First-principles data

r2SCAN+SOC gives In2GaAs2Sb (P3m1) (-1.6% uniaxial strain along [0001]) an atomic volume of 28.5 Å³/atom.